Calculated properties

A 2D slab of InSe (bilayer, 180° twist, Se on top of Se) was studied in PBE+D3, where its CBM depth below vacuum equals 4.5 eV.
A 2D slab of WS2 (bilayer, one layer rotated by 180°, S directly above W) was studied in LAK, where its CBM depth below vacuum equals 3.9 eV.
Within PBEsol+D3(BJ), a sheet of CaCl2 (two layers, parallel, Cl over Ca) is found to have a CBM depth below vacuum of 2.6 eV.
A 2D slab of WSSe (2L, θ = 0°, Se-over-hollow registry) was studied in LDA (remark: doubtful), where its CBM depth below vacuum equals 4.7 eV.